- thermal ALD cycle [CuCl]3/purge/O2/purge for Cu growth on Cu(111), doses: 10 Pa for 2 s then 100 Pa for 10 s, with 5 s purges: a mean-field microkinetic model on r2SCAN+rVV10//rev-vdW-DF2 (worse than guessing on published processes) (remark: this model missed its lab check; growth may be false or begin too cold, as the functionals may put it too far downhill; saturation is unsure, as dense layers rebuild the surface; no growth of Cu, with solid CuO favoured; that may be false, as this functional puts deposition too far uphill) net Cu GPC at 300 °C 0.00 atoms/nm², net Cu GPC at 400 °C 0.00 atoms/nm²